t-zirconium dioxide, substitutional sulfur on the oxygen site / HSE06 / distance from the S atom to its nearest neighbour, O (charge +6): 1.54 Å / displacement of the S atom from the lattice site (charge +6): 1.95 Å / distance from the S atom to its nearest neighbour, O (charge +2): 1.65 Å / displacement of the S atom from the lattice site (charge +2): 0.09 Å / distance from the S atom to its nearest neighbour, Zr (charge 0): 2.40 Å / displacement of the S atom from the lattice site (charge 0): 0.01 Å
anatase titania, substitutional sulfur on the oxygen site / DD-RSH-CAM / distance from the S atom to its nearest neighbour, O (charge +6): 1.52 Å / displacement of the S atom from the lattice site (charge +6): 2.04 Å / distance from the S atom to its nearest neighbour, Ti (charge 0): 2.27 Å / displacement of the S atom from the lattice site (charge 0): 0.61 Å